DFT results

We ran RPBE on Ti on Al's site in B2 NiAl (Pm-3m) (remark: not checked against measurements) and found that its isotropic elastic dipole (positive for lattice expansion) is 3.2 eV.